compound & space group & case & theory & remark & ⁶⁹Ga isotropic hyperfine coupling [MHz] & Ga-69 dipolar hyperfine constant A$_{dip}$ (A∥ = A$_{iso}$ + 2A_dip) [MHz] \\
\hline
wurtzite GaN & P6$_{3}$mc & complex of substitutional manganese on the gallium site and a beryllium interstitial defect, charge +2, spin 2, about Cs symmetry, nucleus: Ga with 4 N at 1.94 to 1.98 Å, 3.15 Å from the atom with the most spin, mean of 2 alike & hybrid DFT (HSE06) & the isotropic part lacks core polarization & 9.05 & 0.61 \\